DFT results

| Formula | Space group | Theory | Remark | E_mix (ref. Cs₂MgAsI and Cs₂MgSbI, both Ima2) [meV atom⁻¹] |
|---|---|---|---|---|
| Cs₈Mg₄Sb₃AsI₄ | P1 | AM05 | doubtful: it includes the strain energy of another functional's geometry | 0.175 |
| Cs₄Mg₂SbAsI₂ | P1 | HSE03 | doubtful: it includes the strain energy of another functional's geometry | -0.582 |